Task: estimate the ωB97M-V/SMD//B3LYP-D4 with 12 explicit outer waters result for the aqueous half-reaction [Cu(CH2N5)(H2O)5]⁺ + e⁻ ⇌ [Cu(CH2N5)(H2O)] + 4 H2O (ligand, in any protonation state: 5-aminotetrazolate) (remark: the method's mean absolute error on like measurements is 0.19 V; a structure keeps a stray imaginary mode).
Answer: standard reduction potential vs SHE 0.23 V

Q: What does r2SCAN-D4/SMD//B3LYP-D4 with 12 explicit outer waters give for the aqueous half-reaction [Cu(C3H6NO2)(H2O)3]⁺ + e⁻ ⇌ [Cu(C3H6NO2)(H2O)] + 2 H2O (ligand, in any protonation state: L-alaninate) (remark: the method's mean absolute error on like measurements is 0.30 V)?
A: The standard reduction potential vs SHE is -0.18 V.

Task: estimate the PBE0-D3(BJ)/SMD//B3LYP-D4 with no outer waters and a literature proton hydration energy result for the aqueous half-reaction [SnF(H2O)5]³⁺ + 2 e⁻ ⇌ [SnF(H2O)3]⁺ + 2 H2O (remark: the same calculation in ωB97M-V/SMD missed its lab check; the method's mean absolute error on like measurements is 0.38 V).
Answer: standard reduction potential vs SHE 1.11 V

Q: What does ωB97M-V/C-PCM//B3LYP-D4 with no outer waters give for the aqueous half-reaction [Ru(OH)3(H2O)3] + H⁺ + e⁻ ⇌ [Ru(OH)2(H2O)4] (remark: the same calculation in ωB97M-V/SMD missed its lab check)?
A: The standard reduction potential vs SHE is -0.16 V.

Task: estimate the r2SCAN-D4/SMD//B3LYP-D4 with no outer waters result for the cathodic reaction of [SnCl3(OH)2(H2O)]⁻ with 2 H⁺ and 2 e⁻ to give [SnCl3]⁻ and 3 H2O in aqueous media (remark: the same calculation in ωB97M-V/SMD missed its lab check; the method's mean absolute error on like measurements is 0.26 V).
Answer: standard reduction potential vs SHE 0.38 V

Q: What does r2SCAN-D4/SMD//B3LYP-D4 with no outer waters and a literature proton hydration energy give for the aqueous half-reaction [MoF2(OH)2(H2O)2] + e⁻ ⇌ [MoF2(OH)2(H2O)2]⁻ (remark: the same calculation in ωB97M-V/SMD missed its lab check; the method's mean absolute error on like measurements is 0.26 V)?
A: The standard reduction potential vs SHE is -1.16 V.

Task: estimate the r2SCAN-D4/SMD//B3LYP-D4 with no outer waters result for the aqueous half-reaction [WO3(OH)]⁻ + 2 H2O + H⁺ + e⁻ ⇌ [WO(OH)4(H2O)]⁻ (remark: the same calculation in ωB97M-V/SMD missed its lab check; the method's mean absolute error on like measurements is 0.26 V).
Answer: standard reduction potential vs SHE -1.00 V

Q: What does PBE0-D3(BJ)/SMD//B3LYP-D4 with no outer waters give for the aqueous half-reaction [Pt(OH)4(H2O)2] + 2 H⁺ + 2 e⁻ ⇌ [Pt(OH)2(H2O)2] + 2 H2O (remark: the same calculation in ωB97M-V/SMD missed its lab check; the method's mean absolute error on like measurements is 0.38 V)?
A: The standard reduction potential vs SHE is 1.01 V.

Task: estimate the PBE0-D3(BJ)/SMD//B3LYP-D4 with 12 explicit outer waters result for the aqueous half-reaction [Cu(CHN4)(H2O)4]⁺ + e⁻ ⇌ [Cu(CHN4)(H2O)2] + 2 H2O (ligand, in any protonation state: tetrazolate) (remark: the method's mean absolute error on like measurements is 0.19 V).
Answer: standard reduction potential vs SHE 0.31 V

Task: estimate the r2SCAN-D4/SMD//B3LYP-D4 with no outer waters and a literature proton hydration energy result for the aqueous half-reaction [MoO2F(OH)(H2O)2] + e⁻ ⇌ [MoOF(OH)3]⁻ + H2O (remark: the same calculation in ωB97M-V/SMD missed its lab check; the method's mean absolute error on like measurements is 0.26 V).
Answer: standard reduction potential vs SHE -0.31 V

Task: estimate the ωB97M-V/C-PCM//B3LYP-D4 with no outer waters and a literature proton hydration energy result for the aqueous half-reaction [Cu(NH3)(H2O)4]²⁺ + e⁻ ⇌ [Cu(NH3)(H2O)2]⁺ + 2 H2O (remark: the same calculation in ωB97M-V/SMD missed its lab check).
Answer: standard reduction potential vs SHE 1.06 V

Task: estimate the ωB97M-V/SMD//B3LYP-D4 with no outer waters result for the aqueous half-reaction [Ru(OH)4(H2O)2] + H⁺ + e⁻ ⇌ [Ru(OH)3(H2O)3] (remark: this method missed its lab check; the method's mean absolute error on like measurements is 0.49 V).
Answer: standard reduction potential vs SHE 0.75 V

Task: estimate the LC-ωPBE-D3(BJ)/SMD//B3LYP-D4 with no outer waters and a literature proton hydration energy result for the aqueous half-reaction [CeF2(H2O)6]²⁺ + e⁻ ⇌ [CeF2(H2O)6]⁺ (remark: the same calculation in ωB97M-V/SMD missed its lab check; the method's mean absolute error on like measurements is 0.44 V).
Answer: standard reduction potential vs SHE 1.88 V

Task: estimate the LC-ωPBE-D3(BJ)/SMD//B3LYP-D4 with no outer waters result for the cathodic reaction of [PtCl2(OH)3(H2O)]⁻ with 2 H⁺ and 2 e⁻ to give [PtCl2(OH)(H2O)]⁻ and 2 H2O in aqueous media (remark: the same calculation in ωB97M-V/SMD missed its lab check; the method's mean absolute error on like measurements is 0.44 V).
Answer: standard reduction potential vs SHE 1.17 V

Q: What does LC-ωPBE-D3(BJ)/SMD//B3LYP-D4 with no outer waters and a literature proton hydration energy give for the aqueous half-reaction [Cu(N2H4)(H2O)5]²⁺ + e⁻ ⇌ [Cu(N2H4)(H2O)2]⁺ + 3 H2O (ligand, in any protonation state: hydrazine) (remark: the same calculation in ωB97M-V/SMD missed its lab check; the method's mean absolute error on like measurements is 0.44 V)?
A: The standard reduction potential vs SHE is 0.72 V.

Q: What does PBE0-D3(BJ)/SMD//B3LYP-D4 with 12 explicit outer waters give for the aqueous half-reaction [SnF2(OH)2(H2O)2] + 2 H⁺ + 2 e⁻ ⇌ [SnF2(H2O)] + 3 H2O (remark: the method's mean absolute error on like measurements is 0.19 V)?
A: The standard reduction potential vs SHE is 0.28 V.

Task: estimate the ωB97M-V/C-PCM//B3LYP-D4 with no outer waters and a literature proton hydration energy result for the aqueous half-reaction [Ir(NH3)4(H2O)2]⁴⁺ + e⁻ ⇌ [Ir(NH3)4(H2O)2]³⁺ (remark: the same calculation in ωB97M-V/SMD missed its lab check).
Answer: standard reduction potential vs SHE 3.62 V

Task: estimate the ωB97M-V/SMD//B3LYP-D4 with 12 explicit outer waters result for the aqueous half-reaction [Pt(OH)6]²⁻ + 2 H⁺ + 2 e⁻ ⇌ [Pt(OH)4]²⁻ + 2 H2O (remark: the method's mean absolute error on like measurements is 0.19 V).
Answer: standard reduction potential vs SHE 0.75 V

Q: What does PBE0-D3(BJ)/SMD//B3LYP-D4 with no outer waters and a literature proton hydration energy give for the aqueous half-reaction [Co(C2H3O2)(H2O)5]²⁺ + e⁻ ⇌ [Co(C2H3O2)(H2O)5]⁺ (ligand, in any protonation state: acetate) (remark: the same calculation in ωB97M-V/SMD missed its lab check; the method's mean absolute error on like measurements is 0.38 V)?
A: The standard reduction potential vs SHE is 2.30 V.

Task: estimate the PBE0-D3(BJ)/SMD//B3LYP-D4 with no outer waters result for the half-reaction [VOCl(H2O)4]⁺(aq) + H⁺(aq) + e⁻ → [VCl(OH)(H2O)4]⁺(aq) (remark: the same calculation in ωB97M-V/SMD missed its lab check; the method's mean absolute error on like measurements is 0.38 V).
Answer: standard reduction potential vs SHE 0.49 V

Task: estimate the r2SCAN-D4/SMD//B3LYP-D4 with no outer waters and a literature proton hydration energy result for the aqueous half-reaction [VO(OH)(H2O)4]²⁺ + e⁻ ⇌ [VO(OH)(H2O)4]⁺ (remark: the same calculation in ωB97M-V/SMD missed its lab check; the method's mean absolute error on like measurements is 0.26 V).
Answer: standard reduction potential vs SHE 1.12 V

Q: What does PBE0-D3(BJ)/SMD//B3LYP-D4 with no outer waters and a literature proton hydration energy give for the aqueous half-reaction [Cu(H2NSO3)(H2O)5]⁺ + e⁻ ⇌ [Cu(H2NSO3)(H2O)3] + 2 H2O (ligand, in any protonation state: sulfamate) (remark: the same calculation in ωB97M-V/SMD missed its lab check; the method's mean absolute error on like measurements is 0.38 V)?
A: The standard reduction potential vs SHE is 0.50 V.

Task: estimate the PBE0-D3(BJ)/SMD//B3LYP-D4 with 12 explicit outer waters result for the aqueous half-reaction [Sb(OH)5(H2O)] + 2 H⁺ + 2 e⁻ ⇌ [Sb(OH)3] + 3 H2O (remark: the method's mean absolute error on like measurements is 0.19 V).
Answer: standard reduction potential vs SHE 0.64 V

Task: estimate the ωB97M-V/C-PCM//B3LYP-D4 with no outer waters and a literature proton hydration energy result for the aqueous half-reaction [MoF3(OH)(H2O)2] + e⁻ ⇌ [MoF3(OH)(H2O)2]⁻ (remark: the same calculation in ωB97M-V/SMD missed its lab check).
Answer: standard reduction potential vs SHE -0.51 V

Task: estimate the r2SCAN-D4/SMD//B3LYP-D4 with 12 explicit outer waters result for the aqueous half-reaction [FeCl(H2O)5]²⁺ + e⁻ ⇌ [FeCl(H2O)5]⁺ (remark: the method's mean absolute error on like measurements is 0.30 V).
Answer: standard reduction potential vs SHE 0.27 V

Task: estimate the PBE0-D3(BJ)/SMD//B3LYP-D4 with no outer waters and a literature proton hydration energy result for the aqueous half-reaction [MoF4(H2O)2] + e⁻ ⇌ [MoF4(H2O)2]⁻ (remark: the same calculation in ωB97M-V/SMD missed its lab check; the method's mean absolute error on like measurements is 0.38 V; a structure keeps a stray imaginary mode).
Answer: standard reduction potential vs SHE -0.41 V

Task: estimate the r2SCAN-D4/SMD//B3LYP-D4 with no outer waters result for the aqueous half-reaction [SnF3(OH)3]²⁻ + 2 H⁺ + 2 e⁻ ⇌ [SnF3(OH)]²⁻ + 2 H2O (remark: the same calculation in ωB97M-V/SMD missed its lab check; the method's mean absolute error on like measurements is 0.26 V).
Answer: standard reduction potential vs SHE -0.17 V

Task: estimate the r2SCAN-D4/SMD//B3LYP-D4 with 12 explicit outer waters result for the aqueous half-reaction [Cu(C2H3N)(H2O)4]²⁺ + e⁻ ⇌ [Cu(C2H3N)(H2O)3]⁺ + H2O (ligand, in any protonation state: acetonitrile) (remark: the method's mean absolute error on like measurements is 0.30 V).
Answer: standard reduction potential vs SHE 0.37 V

Task: estimate the r2SCAN-D4/SMD//B3LYP-D4 with no outer waters and a literature proton hydration energy result for the aqueous half-reaction [Cu(C2H4NO2)(H2O)4]⁺ + e⁻ ⇌ [Cu(C2H4NO2)(H2O)] + 3 H2O (ligand, in any protonation state: glycinate) (remark: the same calculation in ωB97M-V/SMD missed its lab check; the method's mean absolute error on like measurements is 0.26 V).
Answer: standard reduction potential vs SHE -0.09 V

Task: estimate the ωB97M-V/SMD//B3LYP-D4 with 12 explicit outer waters plus a DLPNO-CCSD(T) correction found without them result for the aqueous half-reaction [Sn(H2PO4)(OH)3(H2O)2] + 2 e⁻ ⇌ [Sn(HPO4)(OH)2]²⁻ + 3 H2O (ligand, in any protonation state: phosphate) (remark: the method's mean absolute error on like measurements is 0.09 V).
Answer: standard reduction potential vs SHE -0.21 V

Q: What does LC-ωPBE-D3(BJ)/SMD//B3LYP-D4 with no outer waters give for the half-reaction [Ni(OH)2(H2O)4]⁺(aq) + H⁺(aq) + e⁻ → [Ni(OH)(H2O)5]⁺(aq) (remark: the same calculation in ωB97M-V/SMD missed its lab check; the method's mean absolute error on like measurements is 0.44 V)?
A: The standard reduction potential vs SHE is 2.32 V.

Task: estimate the ωB97M-V/SMD//B3LYP-D4 with 12 explicit outer waters result for the aqueous half-reaction [Sn(H2PO4)(OH)3(H2O)2] + 2 H⁺ + 2 e⁻ ⇌ [Sn(HPO4)(H2O)3] + 2 H2O (ligand, in any protonation state: phosphate) (remark: the method's mean absolute error on like measurements is 0.19 V).
Answer: standard reduction potential vs SHE 0.15 V